compound & symmetry & case & theory & remark & result & measured \\
\hline
Ru$_3$Ag & P4/mmm, #123 & - & DFT (PBEsol) & - & lattice constant a 2.687 Å; lattice constant c 7.849 Å; density 12.05 g/cm³; mean distance to the nearest neighbour 2.643 Å; shortest distance between two atoms 2.628 Å & - \\
ZrSnSSe3 & Cm & - & PBE+D3(BJ) & - & volume 25 Å³ per atom & - \\
PtPd2Ni3Si3 & Amm2 & (010) surface, 10.6 Å film & r2SCAN meta-GGA & doubtful: it includes the strain energy of another functional's geometry & surface energy 1.8 J/m² & - \\
15R-silicon carbide & - & - & DFT (PBEsol) & - & lattice constant a 3.084 Å; lattice constant c 37.84 Å & a = 3.073, c = 37.7 Å (15R) \\